Calculations on a (001) slab of gallium sulfide GaS [Pnnm, #58] (10.9 Å film) with mTASK yield a calculated energy gap of 2.3 eV. Experimentally, bulk GaS (β) has a band gap of 2.5 eV (indirect). Calculations on Ba2GeTe4 [P21/m] with HSE yield a calculated energy gap of 1.2 eV. Calculations on a (010) slab of CdSiN<sub>2</sub> [Pna2<sub>1</sub>, #33] (6.7 Å film) with HSE yield a calculated energy gap of 2.6 eV. Calculations on a (010) film of Sc7Rh2Se2 (about 14 Å thick (on the ordered crystal's own axes), with Co for the outermost Rh) with r²SCAN yield a calculated energy gap of 0.0 eV. With HSE, we obtain for a (110) slab of cadmium manganese oxide Cd<sub>2</sub>Mn<sub>3</sub>O<sub>8</sub> [C2/m, #12] (10.0 Å film) (remark: not the ground state) a calculated energy gap of 2.6 eV. With HSE, we obtain for Hg<sub>2</sub>Mg<sub>3</sub>Se<sub>3</sub>Te<sub>2</sub> [Cm, #8] a calculated energy gap of 1.4 eV. Calculations on the tantalum vanadium silicide TaV<sub>2</sub>Si<sub>6</sub> [C222, #21] with PBEsol+DMFT yield a calculated energy gap of 0.0 eV. With HSE, we obtain for the (11-20) surface of KCd2Zn2As3 [R-3m] (6.3 Å film) a calculated energy gap of 1.1 eV. With HSE, we obtain for MoPt2Ge3 [Pmc21] a calculated energy gap of 0.0 eV. Calculations on the (001) face of KAuCl4 [No. 14] (6.0 Å film) with HSE03 yield a calculated energy gap of 2.7 eV. Calculations on a (110) film of intermetallic ScPtAgZn (about 9 Å thick, with Cd for the outermost Ag) with HSE yield a calculated energy gap of 0.0 eV. Calculations on a (001) slab of intermetallic TiNb<sub>10</sub> [C2/m, #12] (18.5 Å film) with HISS yield a calculated energy gap of 0.0 eV.